Computed values

Calculations on Sc on Hf's site next to Zr on Hf's site in monoclinic HfO2 in P21/c (charge -1) with r2SCAN yield an O Bader charge averaged over 2 atoms located 3.0 Å from the center of the defect of -1.33 e, a Bader effective charge of an individual Hf atom at a distance of 3.1 Å from the defect center of 2.64 e, a Bader effective charge of an individual O atom at a distance of 3.3 Å from the defect center of -1.36 e, a Bader effective charge of an individual O atom at a distance of 3.7 Å from the defect center of -1.35 e, a Bader effective charge of an individual O atom at a distance of 3.8 Å from the defect center of -1.36 e and an O Bader charge averaged over 2 atoms located 4.1 Å from the center of the defect of -1.35 e. Calculations on an O atom (in C4H10GaO3; bonded to O and C) of the adsorbed product of the step O-GaEt2* + O3 → O-GaEt(OOOEt)* (earlier: GaEt3 binds at O-H and loses Et as C2H6) on α-cristobalite SiO2(101) surface with 4.9 single silanol groups per nm² (surface coverage 0.61 nm⁻²) with r²SCAN on r²SCAN+rVV10 geometries (remark: the product may have lower forms) yield a Bader effective charge of oxygen in the ground state of -0.56 e, a final-state Bader charge of O, including the core-hole charge of -0.31 e and a screening electrons gained by the adsorbate with the core hole (Bader count, which overstates charge transfer) of 0.10.